{"compound": "Fe2CoNi", "space_group": "I4/mmm", "method": "DFT-PBEsol", "calculated E_g [eV]": 0.00}
{"compound": "In7N3Sb2As2", "space_group": "P1", "system": "under 2 GPa", "method": "DFT-HSE06", "calculated E_g [eV]": 0.00}
{"compound": "Lu5TiZn6", "space_group": "Immm", "method": "DFT-HSE06", "calculated E_g [eV]": 0.00}
{"compound": "Rb5CuAs2", "space_group": "R-3m", "system": "on the lattice of Cs5CuAs2", "method": "DFT-HSE06", "calculated E_g [eV]": 0.71}
{"compound": "Tl2ZnSnSe4", "space_group": "I-42m", "method": "HSE12", "calculated E_g [eV]": 1.33}
{"compound": "Ta2Nb2SiC2", "space_group": "R3m", "method": "DFT-PBEsol", "calculated E_g [eV]": 0.00}
{"compound": "MnCuZn6", "space_group": "P4/mmm", "method": "DFT (LDA)", "calculated E_g [eV]": 0.00}
{"compound": "InAl3As2P2", "space_group": "Pm", "method": "HSE06@PBE", "calculated E_g [eV]": 2.15}
{"compound": "Ca2Hf2Ni11Pd", "space_group": "I4/mmm", "method": "BEEF-vdW", "calculated E_g [eV]": 0.00}
{"compound": "D019 WCo3", "space_group": "P6_3/mmc", "method": "PBEsol+DMFT", "calculated E_g [eV]": 0.00}
{"compound": "SnH4", "space_group": "C2/c", "method": "HSE06+D3(BJ)", "calculated E_g [eV]": 5.94}
{"compound": "Ti4MnCu", "space_group": "P4/mmm", "method": "PBEsol+DMFT", "calculated E_g [eV]": 0.00}
{"compound": "Ag2MnGaSe4", "space_group": "C2", "method": "DFT-PBEsol", "calculated E_g [eV]": 0.00}
{"compound": "B-Ta2O5", "system": "+1.5% (001) biaxial strain, out-of-plane dimension fixed", "method": "evGW0@r²SCAN", "calculated E_g [eV]": 4.75, "experimental value": "unstrained Ta2O5 (phase not stated): band gap 4.2 eV (300 K)"}
{"compound": "VMoS4", "space_group": "C2/m", "method": "DFT (LDA)", "calculated E_g [eV]": 0.00}
{"compound": "cubic TiS2", "space_group": "Fd-3m", "method": "DFT-HSE06", "calculated E_g [eV]": 0.22, "experimental value": "TiS2 (CdI2 type, P-3m1): band gap 0.3 eV (single crystal)"}
{"compound": "UFe2P2", "space_group": "P4/nmm", "system": "+1.5% (001) biaxial strain, out-of-plane dimension fixed", "method": "DFT-PBEsol", "calculated E_g [eV]": 0.00}
{"compound": "zircon-type GdVO4", "system": "ε_[001] = -0.8%, uniaxial", "method": "DFT-HSE06", "calculated E_g [eV]": 4.47}
{"compound": "C4H5BrClN3", "space_group": "P-1", "system": "at 0.5 GPa", "method": "HSE06+D3(BJ)", "calculated E_g [eV]": 3.39}
{"compound": "Si3O4", "space_group": "P2_1/c", "method": "HSE12s", "calculated E_g [eV]": 1.04}
{"compound": "NbW2Mo4", "space_group": "C2/m", "system": "ε_[001] = +0.8%, uniaxial", "method": "DFT-r2SCAN", "calculated E_g [eV]": 0.00}
{"compound": "In2ScAl5N8", "space_group": "Cm", "method": "DD-r²SCANH", "calculated E_g [eV]": 3.80}
{"compound": "C6H14N8NiO2", "space_group": "P2_1/c", "system": "under 8 GPa", "method": "DFT-HSE06", "calculated E_g [eV]": 2.74}
{"compound": "B4SbAsP2", "space_group": "Pm", "method": "AM05", "calculated E_g [eV]": 0.25}
{"compound": "Ga2SiO5", "space_group": "Pnma", "method": "DFT-HSE06", "calculated E_g [eV]": 5.40}
{"compound": "Mo17O47", "space_group": "P2/m", "method": "DFT-HSE06", "calculated E_g [eV]": 0.00}
{"compound": "PtS2O8", "space_group": "C2/m", "method": "DFT-HSE06", "calculated E_g [eV]": 3.54}
{"compound": "Ti5Al11", "space_group": "P4mm", "system": "+3.6% [110] uniaxial strain, lateral dimensions fixed", "method": "DFT-r2SCAN", "calculated E_g [eV]": 0.00}
{"compound": "Cs2AgBiCl6 double perovskite", "method": "GW (G0W0 from HSE06)", "calculated E_g [eV]": 3.44, "experimental value": "band gap 2.77 eV (double perovskite)"}
{"compound": "C2Cl4N3P", "space_group": "Cmcm", "system": "under 6 GPa", "method": "rVV10", "calculated E_g [eV]": 3.11}
{"compound": "VFeCoGa", "space_group": "P4_2/mmc", "method": "DFT-PBEsol", "calculated E_g [eV]": 0.00}
{"compound": "Ca2TiSe4", "space_group": "Cmmm", "method": "GW (G0W0 from r²SCAN)", "calculated E_g [eV]": 1.65}